Simulation summary

## trigonal Hf$_2$BiBa$_3$O$_9$ [#164]
DFT-r2SCAN results
hole mass (in the ab plane): 7.0 m_e
hole mass (along c): 7.4 m_e